The point defect Ba_Cs in Cs2NaFeBr6 in I4/mmm (site fraction 1/6) was studied in r²SCAN50 (remark: not the ground state; doubtful: the cell's symmetry or starting geometry may have kept it from a lower structure), where its calculated widest gap near the Fermi level equals 2.050 eV and its calculated gap between filled and empty levels equals 0.000 eV.
Within BLYP, Nb substituting for Hf (13-fold site) in Hf6RhSn2 in P-62m (1 in 18) is found to have a density of states within about 0.4 eV of the Fermi level of 0.840 states/eV per atom.
Within HISS, LaPdSn2 in Cmcm is found to have a density of states within about 0.2 eV of the Fermi level of 0.348 states/eV per atom.
The (001) surface of VSnS4 in P21/c (d_slab = 9.3 Å) was studied in GGA-PBEsol, where its work function equals 4.79 eV.
The point defect Mo_Se in β-InSe in P63/mmc (site fraction 1/16) was studied in DFT-LDA, where its calculated gap between filled and empty levels equals 0.098 eV.
Within HSE, the (111) surface of USn3 in Pm-3m (d_slab = 5.2 Å) (remark: not the ground state; doubtful) is found to have a density of states within about 0.2 eV of the Fermi level of 0.416 states/eV per atom and a largest spin moment on one atom of 2.641 μB.
Within GGA-PBEsol, the point defect Pb_Ga in PtPdAgGa in P4mm (site fraction 1/8) is found to have a density of states within about 0.4 eV of the Fermi level of 0.285 states/eV per atom.
The (110) surface of ordered MgSe0.5Te0.5 in P4/mmm (d_slab = 11.4 Å) was studied in mBEEF, where its electron affinity equals 3.91 eV.
Na substituting for Hf in HfTi3C3N in R3m (1 in 4) was studied in GGA-PBEsol, where its substitution energy equals 5.36 eV.
Within r²SCAN, the (001) surface of HfCoAs in Pnma (d_slab = 10.7 Å) is found to have a work function of 3.84 eV.
Within optB88-vdW, Ta substituting for Zr in ZrI2Cl in Ama2 (1 in 8) is found to have a substitution energy of 2.82 eV.
Within PET-OMat-S (machine-learned potential), RuAl8 in I4/mmm (remark: without LO-TO splitting) is found to have a top optical phonon of 347 cm-1.
Ti2ZrCoRh2 in I4mm was studied in MACE-MPA-0 (machine-learned potential), where its volume equals 15.4 Å³/atom.
The point defect Cd_Zn (next to 8 Sc and 6 Zn) in Sc5FeZn4 in P4/mmm (site fraction 1/16) was studied in DFT-LDA, where its density of states within about 0.4 eV of the Fermi level equals 0.892 states/eV per atom.
The neutral point defect Vac_Zr in HfZr2Cr2N5 in C2/m (supercell of 30 atoms) was studied in PBEsol+DMFT, where its largest lasting moment of a d shell in the paramagnet equals 2.670 μB and its largest instantaneous moment of a d shell equals 2.994 μB.
Within PET-OMat-S (machine-learned potential), the neutral point defect Vac_In (site 2 of 6) in In6AlSb7 in P1 (28-atom simulation cell, with respect to the elemental phases) is found to have a defect formation energy of 2.24 eV.